formula & space group & functional & remark & result \\
\hline
LaRu$_{2}$As$_{2}$ & I4/mmm & r2SCAN+rVV10 & - & net magnetic moment μ 0.00 μB/atom \\
CsBe2F5 & P31m & HSE06 & - & computed band-gap energy 8.80 eV \\
Ba$_{2}$SmMoO$_{6}$ & Fm$\bar{3}$m & PBE & 4f moments left out & largest local moment 0.08 Bohr magnetons; net magnetization 0.01 T; absolute DOS spin polarization at E$_{F}$ 7 %; E(lowest non-FM order) − E(FM) 0.0 meV per magnetic atom \\
NaMnO(PO$_{4}$) & C2/c & r2SCAN & - & average volume per atom 10.3 Å³/atom \\